DFT results

When a sheet of Sn2SeTe (+1% biaxial strain in its plane) is calculated with PBEsol, the computed band gap is 0.63 eV.